| Compound | Space group | Method | Result |
|---|---|---|---|
| hexagonal Al$_{9}$RhSr | P6$_{3}$/mmc | r²SCAN | average net Bader charge per Sr atom 1.34 e; average net Bader charge per Rh atom -4.85 e; average net Bader charge per Al atom 0.39 e |
| tetragonal NiLaN | P4$_{2}$/mmc | r²SCAN | average net Bader charge per La atom 1.65 e; average net Bader charge per Ni atom -0.08 e; average net Bader charge per N atom -1.57 e |